DFT results

Q: What does PBEsol give for tungsten at the rhenium position (W_Re) in CsReO₄ (Fddd, #70) (1 out of 4) (remark: doubtful)?
A: The length of lattice vector a is 8.361 Å, the b is 8.389 Å and the ⟨dNN⟩ (dopant site, 4-fold coordination) is 1.793 Å.

Task: estimate the mBJ result for YScAl4N6 (Pm).
Answer: electron band mass 0.63 m0

Q: What does PBE give for SrTiTe₃ (P6₃/mmc, #194)?
A: The V/N is 31.0 A^3/atom.

Q: What does LDA give for a neutral missing silicon atom (V_Si) in alpha-cristobalite SiO₂ (P4₁2₁2, #92) (supercell of 24 atoms)?
A: The net μ_spin per cell is 4 μ_B and the largest on-site spin moment is 0.727 μ_B.